the reaction CH3CH2OH* → CH3CHOH* + H* on Ru(0001) precovered with 9.8 CO per nm², 1.02 nm² cell / optB88-vdW//rev-vdW-DF2 (remark: the same calculation in rev-vdW-DF2 missed its lab check on clean surfaces' barriers; the barrier may be too high, as the path starts above the reactants' lowest state; it binds differently on the clean surface) / change in transition-state energy from the clean surface, with both energies relative to the gas 0.45 eV
loss of one H atom from adsorbed Ir(CH₂CHCH₂)₃ to the Ir(111) surface, leaving Ir(CH₂CHCH₂)₂(CH₂CCH₂)* and H*, at a CO precoverage of 5.6 per nm², surface cell area 1.61 nm² / r2SCAN+rVV10//rev-vdW-DF2 (remark: the same calculation in rev-vdW-DF2 missed its lab check on clean surfaces' barriers; the barrier may be too low, as DFT didn't follow the whole path; it binds differently on the clean surface) / change in transition-state energy from the clean surface, with both energies relative to the gas 0.34 eV
the reaction Rh(acac)(CO)2* → Rh(CO)2* + acac* on Rh(211) precovered with 1.7 acac per nm², 1.78 nm² cell, acac: acetylacetonate / r2SCAN+rVV10//rev-vdW-DF2 (remark: the same calculation in rev-vdW-DF2 missed its lab check on clean surfaces' barriers; the slab's lower magnetic state isn't used; it binds differently on the clean surface) / change in transition-state energy from the clean surface, with both energies relative to the gas 1.20 eV
elementary step HCOOH(ad) → HCOO(ad) + H(ad) on acac-modified Mo(321) (ligand density 1.8 nm⁻²), 1.67 nm² cell, acac: acetylacetonate / rev-vdW-DF2 (remark: this method missed its lab check on clean surfaces' barriers; the layer has a lower arrangement that the search missed; the clean surface's cell may differ in width) / change in transition-state energy from the clean surface, with both energies relative to the gas -0.14 eV
Mo(CO)₆* → Mo(CO)₅* + CO* on silicon-terminated tetragonal MoSi₂(112) with 3.6 preadsorbed N(CH₃)₂/nm², surface cell area 1.65 nm² / optB88-vdW//rev-vdW-DF2 (remark: the same calculation in rev-vdW-DF2 missed its lab check on clean surfaces' barriers; it binds differently on the clean surface) / change in transition-state energy from the clean surface, with both energies relative to the gas 1.06 eV